ZnMnO$_2$ (Pna2$_1$) was studied in r2SCAN+U, where its largest atomic magnetic moment equals 4.03 μB, its saturation magnetisation μ_0M_s equals 0.00 T and its energetic preference for ferromagnetism over the lowest-lying alternative ordering equals -78 meV per magnetic atom.
CrGeO4 (I41md) was studied in r2SCAN+U, where its largest atomic magnetic moment equals 1.84 μB, its saturation magnetisation μ_0M_s equals 0.41 T, its magnitude of the spin polarisation of the Fermi-level density of states equals 100 % and its energetic preference for ferromagnetism over the lowest-lying alternative ordering equals 30 meV per magnetic atom.